DFT results

At the HSE06 ΔSCF on r2SCAN+rVV10 geometries level, a C atom (in CH3AlCl; bonded to 3 H and Al) of reacted AlMe2Cl (split into CH3AlCl (on O) and CH3 (on Si)) on a-SiO₂ with F coverage of 4.1 nm⁻² (coverage 0.69 per nm²) (remark: its lab check passed, but had no case like this; one small patch, and a learned potential made the glass; the surface is metastable, as it has a lower form; other products may be lower) shows an EB(C 1s) (adsorbate-free surface E_vac = 0, calibrated to one experimental line) of 289.43 eV.